Simulation summary

a (101)-oriented orthorhombic CaPdSb surface (Pnma) (slab: large) was studied in RPBE, where its E_ads of OCH3 (RPBE) equals -0.92 eV.